Computed values

At the LAK with a full core hole on r2SCAN geometries level, an O atom (neighbours Ga at 1.87 Å (which has 5 O), Ga at 1.92 Å (3 O), Zn at 1.93 Å (4 O); 3.07 Å from the defect) at an O vacancy (charge 0; the missing O was bonded to 3 Ga; nearest metals Ga at 1.6 Å, Ga at 1.7 Å, Ga at 2.4 Å, Ga at 2.8 Å and Zn at 3.1 Å) in gallium zinc oxide (amorphous, 2 Ga per 1 Zn) (1 eV smearing, energy calibration from the experimental ZnO peak position) (remark: not checked against measurements; a learned potential made the glass; includes a lasting rearrangement of the glass) shows a peak cross-section of the O K-edge absorption (1st of 3 peaks) of 0.83 Mb, a peak cross-section of the O K-edge absorption (2nd of 3 peaks) of 0.99 Mb and a peak cross-section of the O K-edge absorption (3rd of 3 peaks) of 0.57 Mb.
According to RPBE on rescaled r2SCAN geometries, the substitutional-interstitial Ru-N pair (Ru on the Al site) in cubic Al (aluminium) [#225] (supercell of 108 sites, pair distance 4.29 Å, 1 shared host neighbour, N with 4 neighbouring Al) (remark: not checked against measurements; may not be converged with the k-mesh) has a binding energy (positive if they attract) of 0.022 eV.
According to DFT-HSE06, a nearest-neighbor O_i–W_Hf pair in ordered Hf0.5Zr0.5O2 [#7] (polar orthorhombic phase, Hf and Zr in alternate (001) planes, charge -2, spin 1, about C1 symmetry, nucleus: Hf with 7 O at 2.05 to 2.24 Å, 3.5 Å from the atom with the most spin) (remark: hardly checked against measurements for such a metal; the isotropic part lacks core polarization) has a principal ¹⁷⁷Hf hyperfine value (smallest in size) of 9.97 MHz, a principal ¹⁷⁷Hf hyperfine value (middle in size) of 10.4 MHz and a principal ¹⁷⁷Hf hyperfine value (largest in size) of 11.4 MHz.
At the PBEsol on HSE06 geometries level, a nearest-neighbor Li_Zn–Ag_Zn pair in wurtzite zinc(II) oxide [#186] (charge 0, spin 1, about Cs symmetry, nucleus: O with 3 Zn at 1.95 to 1.99 Å and 1 Ag at 2.12 Å, 2.12 Å from the atom with the most spin, mean of 2 alike) shows an isotropic ¹⁷O hyperfine coupling a of -5.71 MHz, an axial ¹⁷O hyperfine coupling b (A∥ = a + 2b) of -7.79 MHz, a quadrupole coupling eQVzz/h of ¹⁷O of -1.16 MHz and a net spin on the atom (in its Voronoi cell) of 0.147 electrons.
According to DFT-PBEsol, Sn substituting for Cu at the (211) twin boundary in θ-CuAl2 (1.36 solute atoms per nm²) (remark: not checked against measurements; may include another fault beside the boundary; a lower, rearranged form isn't counted) has a segregation energy from the same sort of site in bulk CuAl2 (negative if bound) (most stable site) of -0.38 eV.
At the RPBE on r2SCAN+rVV10 geometries level, (001)-oriented polar orthorhombic HfO2 (space group Pca2_1) between short-circuited titanium-terminated TiN(111) electrodes (8 cation planes thick, rock-salt TiN strained to fit the film, abrupt single-domain model, polarization counted from cubic fluorite, with 1/2 O added and 1/2 H added for each outermost cation at its top interface, polarized away from the top interface) (remark: not checked against measurements) shows a shift of the top interface's electron barrier from the stoichiometric interface's of -0.02 eV.
According to r2SCAN on HSE06 geometries, a nearest-neighbor F_i–Mg_Si pair in 4H-carborundum [#186] (4H polytype, charge +1, spin 1, on the quasi-cubic site of Si, about Cs symmetry, nucleus: C with 3 Si at 1.85 to 1.87 Å and 1 Mg at 2.12 Å, with the most spin, mean of 2 alike) (remark: in a test radical the isotropic part was over 25% off the all-electron value) has an isotropic ¹³C hyperfine coupling a of 43.5 MHz and an axial ¹³C hyperfine coupling b (A∥ = a + 2b) of 26.1 MHz.
At the binary-encounter-Bethe (BEB) theory on Hartree-Fock orbitals with an ωB97M-V threshold level, gaseous InCl2(NEtMe) (name: dichloro(ethylmethylamido)indium) (remark: this method missed its lab check) shows a peak total electron-impact ionization cross section of 19.7 Å².
According to rev-vdW-DF2, HCOOH* dissociation into HCO* and OH* on Ir(111) with 3.9 preadsorbed CO per nm² (simulation cell of 1.03 nm² in the surface plane) has a C-O distance in the transition state (breaking bond) of 1.96 Å, a magnitude of the transition state's imaginary frequency (rigid slab) of 237 cm-1, a net Bader charge on the adsorbate in the transition state of -0.57 e and a zero-point correction to the forward barrier of -0.05 eV.
According to HSE06 ΔSCF on r2SCAN+rVV10 geometries, a Si atom (in HISi; bonded to H and I, and to 2 O of the surface) of reacted SiH2I2 (split into H3IO2Si (with H2O2 from the slab, with no bond to the surface), H (on Ge) and I (on Ge)) on (2×1)-reconstructed Ge(100) surface with one Ge–OH and one Ge–H per dimer, all Ge–OH on the same side of the row (adsorbate coverage of 0.78 per nm²) (remark: its lab check passed, but had no case like this; other products may be lower) has a core-level Si 2p3/2 binding energy (from the vacuum level of the adsorbate-free surface, calibrated to one measured line) of 106.93 eV.
According to DFT-r2SCAN, a nearest-neighbor Y_Al–F_O pair in sapphire (aluminium oxide) (q = -1) has a Bader charge of O (one atom 2.7 Å from the defect's centre) of -1.67 e, a Bader charge of O (one atom 2.8 Å from the defect's centre) of -1.66 e, a Bader charge of Al (one atom 3.0 Å from the defect's centre) of 2.51 e, a Bader charge of O (mean over 2 atoms 3.1 Å from the defect's centre, the lower in value of 2 sorts there) of -1.71 e, a Bader charge of O (one atom 3.1 Å from the defect's centre, the higher in value of 2 sorts there) of -1.62 e and a Bader charge of O (mean over 2 atoms 3.2 Å from the defect's centre) of -1.69 e.
According to DFT-HSE06, Be on Al's site next to Ge on Al's site in wurtzite AlN [P63mc] (charge -1, spin 1/2, about Cs symmetry, nucleus: N with 1 Be at 1.79 Å, 2 Al at 1.89 Å and 1 Ge at 1.95 Å, 1.95 Å from the atom with the most spin) (remark: this charge is never the stable one) has a net p spin on the atom (in its PAW sphere) of 0.086 electrons.
According to LAK on r2SCAN geometries, an In atom (neighbours O at 2.08, 2.17, 2.17 and 2.34 Å; H at 1.76 Å; nearest metal In at 2.99 Å; 1.76 Å from the defect) at an O vacancy with one H 2.1 Å away (charge -1; as H on metal; the missing O was bonded to 3 In; the metals nearest to the vacant site are In at 1.6 Å, In at 1.8 Å, In at 2.1 Å, In at 3.6 Å and In at 3.8 Å) in amorphous In2O3 (a-In2O3) (remark: such values missed their lab check, which had only other elements; a learned potential made the glass; it may ionize in a larger cell; metals trap two of the electrons, and in HSE06 such forms are almost never as stable as charge +1) has a quadrupole coupling C_Q of ¹¹⁵In of -422 MHz and a field-gradient asymmetry η of 0.52.
At the LAK on r2SCAN geometries level, InAlP2 (P-4m2) with Sn on 3.12% of the In sites (3.4×10²⁰ cm⁻³) (ordered alloy, periodic array of neutral dopants, at the undoped r2SCAN lattice, no spin-orbit coupling) (remark: not checked against measurements; its carriers are neither clearly free nor bound) shows a calculated mean energy of the majority-spin impurity band in the gap (above the valence band edge) of 2.22 eV, a calculated bottom of the majority-spin impurity band in the gap (above the valence band edge) of 1.97 eV, a calculated top of the majority-spin impurity band in the gap (above the valence band edge) of 2.34 eV, a filling of the majority-spin impurity band in the gap of 79 %, a share on Sn of the majority-spin impurity band in the gap of 28 % and a share on Sn's neighbors of the majority-spin impurity band in the gap of 39 %.
According to ωB97X-D3(BJ), the WCl5···SiHCl reactant complex on the gas-phase insertion pathway to W(SiHCl2)Cl4 (spin-1/2 state) has an entropy at 298 K and 1 bar relative to the separated reactants of -163.1 J/(mol K), a W-H distance (additional bond between the two reactants) of 1.82 Å, a W-H Mayer bond order (additional bond between the two reactants) of 0.50, a total Hirshfeld charge on the first reactant's atoms of 0.00 e and a net spin population on the first reactant's atoms of 1.01.
At the DFT-HSE06 level, a nearest-neighbor V_O–Mg_Si pair in α-quartz silicon dioxide [#154] (total magnetic moment 0 μB for q = +2 and 1 μB for q = +1, metastable configuration at q = +1) (remark: it has rearranged away from the named sites; a lower electronic state was found; an unsure charge correction; one vibration describes it poorly; such values missed their lab check) shows a Huang Rhys factor (charge +2, from the geometry of charge +1) of 71, an effective phonon energy (charge +2, along the +2/+1 configuration coordinate) of 42 meV, a Huang Rhys factor (charge +1, from the geometry of charge +2) of 200 and an effective phonon energy (charge +1, along the +2/+1 configuration coordinate) of 22 meV.
At the DFT-PBEsol level, a single copper adatom at an A-type step, with its square microfacet, on Pd(111) (remark: the same calculation in r2SCAN+rVV10 missed its lab check on metal adatoms) shows an adsorption energy at the step's foot, from the free atom (negative if bound) of -4.064 eV.
At the RPBE//rev-vdW-DF2 level, COH* → OH* + C* on Rh(100) (remark: not checked against measurements) shows a reaction energy (each species adsorbed separately) of -0.27 eV.
According to HSE06 on r2SCAN geometries, an O atom (bonded to 2 In and 2 Zn; to 1 In and 3 Zn without the defect; 2.48 Å from the defect) at an O vacancy (charge 0; the missing O was bonded to 1 In and 3 Zn; nearest metals Zn at 1.7 Å, Zn at 1.8 Å, In at 2.2 Å, Zn at 2.7 Å and In at 3.0 Å) in indium zinc oxide (amorphous, 1 In per 2 Zn) (remark: such values missed their lab check; a learned potential made the glass; it may ionize in a larger cell; includes a lasting rearrangement of the glass) has a quadrupole coupling C_Q of ¹⁷O of -1.15 MHz.
At the G0W0@ωB97X-D3(BJ)//ωB97X-D3(BJ) level, gaseous MgCp(NEt2) (name: (cyclopentadienyl)(diethylamido)magnesium) shows a binding energy of occupied level 1 (counted from the highest, with levels of like energy grouped) of 7.3 eV.
At the harmonic transition-state theory on RPBE//rev-vdW-DF2 level, the reaction O2* → 2 O* on Ru(0001) precovered with 5.9 CH3 per nm² (1.02 nm² cell) (remark: any barrier to entering the layer is left out) shows a log10 of the reaction probability per collision from the gas (300 °C, if the layer doesn't block it) of 0.0.
According to LAK on r2SCAN geometries, an O atom (bonded to 3 In; to 2 In and 1 Ga without the defect; 3.30 Å from the defect) at interstitial H (charge -1; as H on metal; nearest metals Zn at 1.6 Å, Ga at 1.7 Å, Zn at 3.0 Å, Ga at 3.2 Å and In at 3.3 Å) in amorphous InGaZnO4 (cooled at 3 K/ps) (remark: such values missed their lab check; a learned potential made the glass; usually not the lowest form at this charge) has a quadrupole coupling C_Q of ¹⁷O of 2.97 MHz.
According to r2SCAN+rVV10, a single Nb adatom at an A step (with a square microfacet) of Ag(111) (remark: the adatom is metastable, as it's lower once it enters or rearranges the surface) has an energy at the step's foot relative to the terrace of -0.871 eV.
According to transition-state theory on PBEsol with r2SCAN+rVV10's prefactor, a single Cr adatom on monolayer WS2 (remark: the same calculation in r2SCAN+rVV10 missed its lab check on barriers; a closer site of lower spin may have been missed) has a rate per path of hopping in the easiest direction (25 °C) of 6.1e+07 s⁻¹, a rate per path of hopping in the easiest direction (100 °C) of 5.7e+08 s⁻¹, a rate per path of hopping in the easiest direction (250 °C) of 7.2e+09 s⁻¹ and a rate per path of hopping in the easiest direction (400 °C) of 3e+10 s⁻¹.
At the DFT-r2SCAN level, Zn2SnO4 (P4122) with Sb on 25% of the Sn sites (3.1×10²¹ cm⁻³) (periodic array of neutral dopants, at the undoped r2SCAN lattice, no spin-orbit coupling) (remark: the same calculation in HSE06 missed its lab check) shows a calculated change in the band gap (undoped host with as many electrons in jellium) of -0.042 eV, a rise of the absorption edge (undoped host with as many electrons in jellium) of 1.892 eV, an optical effective mass (undoped host with as many electrons in jellium) of 0.585 m_e and a unscreened plasma energy (undoped host with as many electrons in jellium) of 2.70 eV.
According to r2SCAN + T-matrix and Boltzmann transport, Fe_Ga in gallium(III) antimonide-I (defect conc. 1E20/cm3, q = -1, 4 unpaired e⁻, excl. free-carrier scattering) (remark: this method missed its lab check on dopants that give free carriers; the defect's scattering is probably a little low; leaves out scattering by the defect's spin or reorientation) has a mean phonon-defect scattering rate from the force-constant change alone (0.5 THz) of 0.10 ns⁻¹, a mean phonon-defect scattering rate from the force-constant change alone (1 THz) of 2.5 ns⁻¹, a mean phonon-defect scattering rate from the force-constant change alone (1.5 THz) of 25 ns⁻¹, a mean phonon-defect scattering rate from the force-constant change alone (2 THz) of 28 ns⁻¹ and a mean phonon-defect scattering rate from the force-constant change alone (3 THz) of 2.4 ns⁻¹.
According to DFT-HSE06, a near-interface interstitial H atom in the SiO2-on-GaN(1-100) stack (site in a-SiO2 at 0.9 Å from interface no. 2, bound to 1 O in the +1 state and to 1 Si in the -1 state) (remark: one site in one model) has a net spin moment (charge state +1) of 0.00 μB, a length of the H atom's shortest bond, to O (charge state +1) of 1.045 Å and an intrinsic atomic orbital (IAO) charge of the H atom (charge state +1) of 0.39 e.
At the LC-ωPBE-D3(BJ)/SMD//B3LYP-D4 level, the aqueous cleavage of the Ge-O bond of GeF3-OSi(OH)3 (a cluster model of a silicate of Ge) by acid hydrolysis with H3O⁺ (3 further explicit waters, etchant at 1 mol/L, associative path) (remark: this method missed its lab check; in ωB97M-V/SMD it lies below a neighboring minimum, so is no barrier from that side) shows a Gibbs energy of the third transition state relative to the separated reactants (H transfer, 25 °C) of -4.1 kJ/mol.
At the LAK ΔSCF on r2SCAN geometries level, the O atom (of those within 4 Å) whose 1s level changes most at an O vacancy (charge 0) in amorphous oxide with a metal composition of In:Ga:Zn = 10:1:1 (remark: not checked against measurements; a learned potential made the glass; some sites may ionize in a larger cell; some sites aren't minima in HSE06; some sites include a lasting rearrangement of the glass) shows a core-level O 1s binding-energy shift (relative to its element's mean in the defect-free film, mean over 26 sites) of 0.03 eV, a core-level O 1s binding-energy shift (relative to its element's mean in the defect-free film, lowest of 26 sites) of -0.61 eV, a core-level O 1s binding-energy shift (relative to its element's mean in the defect-free film, highest of 26 sites) of 0.63 eV, a scatter (1σ) of the core-level O 1s binding-energy shift (over 26 sites) of 0.37 eV, a core-level O 1s binding-energy shift (relative to its element's mean in the defect-free film, mean over the 4 sites where it's bonded to 2 In and 1 Ga) of 0.17 eV and a core-level O 1s binding-energy shift (relative to its element's mean in the defect-free film, mean over the 6 sites where it's bonded to 3 In) of -0.21 eV.
At the PBE0-D3(BJ)/SMD//B3LYP-D4 level, the HCl-assisted oxidation by H2O2 in water of the Ge-Si bond in a GeH(OH)2-SiH3 cluster representing SiGe (+3 explicit H2O, [preassociated etchant] = 1 M, stepwise oxidation) (remark: this method missed its lab check; the change with temperature is unreliable; ωB97M-V's barriers for Ge and SiGe are far above those from measured etch rates) shows a log10 of the Eyring rate per bond in s⁻¹ (80 °C, 1 mol/L of preassociated etchant) of 1.4.
According to DFT-r2SCAN, Cu on B's site in BN [F-43m] (net spin 2 μB at charge 0 and 1 μB at charge -1, in a metastable form at charge 0) (remark: the carrier changes its orbital on the way; from an extrapolated curve; such barriers missed their lab check, and real ones can be far lower) has a classical capture barrier from the configuration-coordinate curves (hole capture at charge -1) of 1.00 eV.
According to r2SCAN+rVV10, a slab of Pca2_1 Hf0.5Zr0.5O2(001) in contact on both sides with the (001) surface of short-circuited molybdenum electrodes (MFM stack with abrupt interfaces, single-domain ordered-alloy FE of 8 cation layers, BCC molybdenum strained to the FE lattice, P counted from nonpolar cubic fluorite) (remark: not checked against measurements; the electrode is strained by up to 5.6%) has an out-of-plane electric field in the film (negative if it opposes the polarization) of 2.4 MV/cm.